r²SCAN+U predicts that K2V3O8 in P4bm (remark: the magnetic order is undecided) has a net moment of 0.1 μB per atom. r2SCAN predicts that the (120) tetragonal Hf4In5Al surface in P4/m, #83 has a surface energy of 1.4 J/m². Experiment gives Nb3Si (Pm-3n) a superconducting temperature of 19 K (A15, made by megabar implosion, very little A15 phase present). isotropic Eliashberg theory in r²SCAN gives Cr3Si-type Nb3Si a superconducting temperature by isotropic Eliashberg theory of 25.1 K. r2SCAN gives LaTl2In in P4/mmm a density of 9.71 g/cm³, an energy above competing phases of 9 meV/atom and a states at Fermi level of 0.52 per eV per atom. PBEsol gives the (101) tetragonal Zr5AlSn2 surface in I4/mcm, #140 a work function of 3.7 eV. r²SCAN+rVV10 gives orthorhombic MgGaH5 in Pnma, #62 an energy of formation of -0.1 eV per atom. r2SCAN predicts that monoclinic Y2Fe2Si2B in C2/m, #12 has a density of 5.28 g/cm³, an energy above competing phases of 46 meV/atom, a cohesive energy of 5.30 eV/atom and a states at Fermi level of 0.34 per eV per atom. HSE06 gives tetragonal Cu2BeSnS4 in I-42m, #121 an energy of formation of -0.6 eV per atom. LDA gives HfCrSi in Pnma a shear modulus of 104 GPa and a Young's modulus of 266 GPa. r2SCAN predicts that CuMnGaSe3 in Cc has a density of 5.15 g/cm³, an energy above competing phases of 21 meV/atom and a cohesive energy of 3.60 eV/atom. HSE06 gives monoclinic SrMg2Ga2N4 in Cm, #8 a calculated least direct gap of 2.99 eV. HSE06 predicts that monoclinic MgBe2Te3 in Cc, #9 has a calculated least direct gap of 3.10 eV and a calculated band gap with spin-orbit coupling of 2.47 eV.